Calculated properties

Task: estimate the ωB97X-D3(BJ) result for the gas-phase protolysis Ni(acac)2 + N2H4 → Ni(NH2NH)(acac) + Hacac (Hacac: acetylacetone (enol), acac: acetylacetonate).
Answer: H-O distance (new bond in the second product) 1.01 Å and H-O Mayer bond order (new bond in the second product) 0.86

Task: estimate the r2SCAN result for Al self-diffusion along the Σ11 (113)[1-10] symmetric tilt grain boundary in fcc Al (remark: this method missed its lab check).
Answer: formation energy of the Al vacancy 0.66 eV and formation energy of the Al self-interstitial 1.96 eV

Q: What does r²SCAN+rVV10 give for ZrO2:Ti (Pca2₁, Ti on 6.25% of cation sites) ((111) film at +2% biaxial strain, one quasi-random Zr30Ti2O64 cell) (remark: not checked against measurements)?
A: The lattice constant a is 5.328 Å, the lattice constant b is 5.076 Å and the lattice constant c is 5.095 Å.

Task: estimate the rev-vdW-DF2//r²SCAN+rVV10 result for the reaction Hf* + F* + CH4(g) → Hf(CH3)* + HF(g) at a top Hf atom (originally bonded to 6 F) on amorphous HfOF2 model (1.39 nm² cell) (remark: not checked against measurements; one site of one small amorphous model).
Answer: reaction energy of the ligand's uptake 2.35 eV